According to hybrid DFT (HSE06), Y6Ge2BiTe3 in C2/m has a D(E) averaged from about 0.4 eV below to about 0.4 eV above E_F of 0.203 states/eV per atom.

Measurements on CdSiAs2 (I-42d) find a band gap of 1.55 eV (chalcopyrite). According to GW (G₀W₀@r2SCAN), chalcopyrite CdSiAs2 in I-42d, #122 has a theoretical VBM–CBM gap of 1.51 eV.

According to optB88-vdW, the (11-20) hexagonal As1 Sr1 surface in P-6m2, #187 (12.0 Å thin film) (remark: doubtful: it includes the strain energy of another functional's geometry) has a γ_surf of 0.95 J/m2.

According to hybrid DFT (HSE06), the (110) surface of NbWMo in C2/m (7.8 Å film) has a theoretical VBM–CBM gap of 0.00 eV.

According to DFT (LDA), the (1 1 0) orthorhombic Ag1 H1 S1 surface in Ama2, #40 (8.6 Å thin film) (remark: doubtful: it includes the strain energy of another functional's geometry) has a γ_surf of 0.29 J/m2.

At the PET-MAD-S 1.6+D3(BJ) (machine-learned potential) level, trigonal As1 Ga6 P5 in P31m, #157 shows a bulk modulus K of 80 GPa.

At the hybrid DFT (HSE06) level, Ba2SrSnO in P4/mmm shows a theoretical VBM–CBM gap of 0.00 eV.

According to HSEsol, the (0 1 0) orthorhombic Ag3 Mg3 Zn2 surface in Immm, #71 (11.2 Å thin film) has a theoretical VBM–CBM gap of 0.00 eV.

At the MACE-MPA-0 (machine-learned potential) level, hexagonal Al3 Cu2 Rh1 Zr3 in P-62m, #189 shows an elastic constant C44 of 73.11 GPa, a Hill-averaged Poisson ratio of 0.297, a v_L (polycrystal) of 5.409 km/s, a v_t (polycrystal) of 2.906 km/s and a Debye temperature derived from elastic moduli of 374.4 K.

According to TM, the (1 0 0) monoclinic Ni1 Ru4 Si5 surface in C2/m, #12 (5.9 Å thin film) has a D(E) averaged from about 0.2 eV below to about 0.2 eV above E_F of 0.647 states/eV per atom.

At the r2SCAN-L level, L21 TiCu2Al shows a D(E) averaged from about 0.4 eV below to about 0.4 eV above E_F of 0.443 states/eV per atom.

According to PET-OMAD-S (machine-learned potential), orthorhombic Ba2 H2 Se1 Te3 Y2 in Fmmm, #69 has a bulk modulus K of 43 GPa.

At the r2SCAN+SOC level, YCuP in P-6m2 shows a ΔE_f of -1.16 eV/atom.

At the DFT (r2SCAN) level, the (10-10) hexagonal Ni1 Pt1 Y1 surface in P-62m, #189 (11.7 Å thin film) shows a work function Φ of 3.33 eV.

At the PET-MAD-S 1.6 (machine-learned potential) level, rhombohedral Mg1 S2 Sc1 in R-3m, #166 shows a bulk modulus K of 94 GPa.

According to r2SCAN+D3(BJ), an I_{S} center in trigonal S6 Sn2 Zr1 in P-31m, #162 (1 of 18 replaced) has a lattice parameter a of 6.432 angstrom, a unit-cell parameter c of 6.122 angstrom, a mean distance between the dopant and its 3 nearest neighbours of 3.007 angstrom and a relative change in volume per atom of 4.563 %.

According to r2SCAN+D3(BJ), Br substituting for S (next to 3 Mo) in WMoS4 in P-6m2 (1 in 16) has a lattice parameter a of 3.180 angstrom, a unit-cell parameter c of 12.47 angstrom, a mean distance between the dopant and its 3 nearest neighbours of 2.648 angstrom and a relative change in volume per atom of 1.548 %.

At the DFT (r2SCAN) level, hexagonal B1 Pt2 in P63/mmc, #194 shows a lattice parameter a of 2.931 angstrom and a unit-cell parameter c of 10.32 angstrom.

According to r2SCAN+SOC, a neutral Te vacancy (site 7 of 7) in Pb3CdSn3Te7 in P1 (28-atom cell, from the pure elements) (remark: doubtful: it includes the strain energy of another functional's geometry) has a formation energy E_f of 1.95 eV.

At the DFT (r2SCAN) level, a Ca_{In} center in Ni3Sn-type Ni3In (1 of 6 replaced) (remark: doubtful: the average over energy may be far from the value at the Fermi level itself, and can even change the other way) shows a spin polarization ratio near the Fermi energy of -44.14 %.

According to hybrid DFT (HSE06), the (1 1 0) monoclinic Al3 Pd7 surface in C2/m, #12 (7.7 Å thin film) has a work function Φ of 4.47 eV.

At the vdW-DF3-opt1 level, L12 TiRh3 shows a D(E) averaged from about 0.4 eV below to about 0.4 eV above E_F of 0.914 states/eV per atom.

At the r2SCAN+D3(BJ) level, monoclinic Al3 Ga3 In2 S4 Te4 in Cm, #8 (remark: doubtful: the gap is so narrow that the bands may be inverted) shows an effective mass of electrons of 0.29 m_e.

At the vdW-DF3-opt2 level, the (1 0 0) tetragonal In3 Zn2 surface in P4/mbm, #127 (3.6 Å thin film) (remark: doubtful) shows a work function Φ of 4.08 eV.

According to rVV10, an Ir_{Nb} center (site 1 of 3) in hexagonal Nb1 Se2 in P-6m2, #187 (1 of 12 replaced) has a substitution energy E_sub of 1.55 eV.

At the DFT (r2SCAN) level, Cu substituting for Si (next to 2 Ge and 8 W) in W10GeSi5 in C2 (1 in 10) shows a D(E) averaged from about 0.4 eV below to about 0.4 eV above E_F of 0.487 states/eV per atom.

According to TM, MnFe3 in P63/mmc (remark: doubtful: it includes the strain energy of another functional's geometry) has a ΔE_f of 0.34 eV/atom.

According to r2SCAN+D3(BJ), a two-dimensional (2D) nanosheet of monoclinic Hf1 Se3 Te1 Zr1 in C2/m, #12 (layer count 3) (remark: doubtful: the cells may differ in a second way, such as a distortion that only some of them made, so their differences needn't come from the stated change) has an electron affinity (EA) of 5.17 eV.

According to DFT-PBEsol, an Al_{Ge} center in a sheet of Ge1 O1 (doped with 6.25% aluminum) has a net spin magnetisation per cell of 1 μB and a maximum local spin moment of 0.087 μB.

At the DFT (r2SCAN) level, NbW in Amm2 shows a lattice parameter a of 4.561 angstrom, a length of lattice vector b of 3.216 angstrom, a unit-cell parameter c of 13.74 angstrom, a volumetric mass density of 13.68 g/cm^3, an average nearest-neighbor distance of 2.754 angstrom and a shortest interatomic distance d_min of 2.722 angstrom.

At the DFT (r2SCAN) level, a Si_{Ga} center (site 2 of 2) in monoclinic As1 Ga2 In3 Sb4 in C2, #5 (1 of 6 replaced) shows a theoretical HOMO-LUMO gap of 0.000 eV.

According to r2SCAN+rVV10, a Mn_{Cu} center in monoclinic Ag1 Co9 Cu2 in C2/m, #12 (1 of 8 replaced) has a D(E) averaged from about 0.4 eV below to about 0.4 eV above E_F of 0.772 states/eV per atom, a spin polarization ratio near the Fermi energy of -65.70 %, a net spin magnetisation per cell of 72.06 μB and a maximum local spin moment of 3.460 μB.